Calculated properties

With PBEsol, we obtain for the (0001) surface of Hf2Nb2C3 (space group R-3m) a surface energy γ of 2.57 J/m^2.
Calculations on the (21-30) surface of Ba3MgRu2O9 (space group P63/mmc) with r2SCAN (remark: may be polar) yield a surface energy γ of 1.21 J/m^2.